Calculated properties

[r2SCAN] NaAgF2 (space group P21/m), -1% uniaxial strain along [100]: atomic volume = 13 Å³ per atom
[HSE06] CrNTi2 (space group R-3m) (remark: doubtful): atomic volume = 14 Å³ per atom